1. reaction Si2H6* → 2 SiH3* on Si-terminated Mo3Si(110) precovered with 8.9 Si per nm², 1.35 nm² surface supercell: rev-vdW-DF2 Si-Si distance in the transition state (breaking bond) 2.59 Å, magnitude of the transition state's imaginary frequency (rigid slab) 308 cm-1, net Bader charge on the adsorbate in the transition state 0.06 e, zero-point correction to the forward barrier -0.04 eV
2. reaction Si2Cl6* → 2 SiCl3* on Si-terminated C54-TiSi2(111) precovered with 5.1 I per nm², 1.36 nm² surface supercell: rev-vdW-DF2 (remark: the surface itself rearranges; the barrier may be too low, as DFT didn't follow the whole path) Si-Si distance in the transition state (breaking bond) 3.28 Å, magnitude of the transition state's imaginary frequency (rigid slab) 50 cm-1, net Bader charge on the adsorbate in the transition state -0.91 e, zero-point correction to the forward barrier -0.07 eV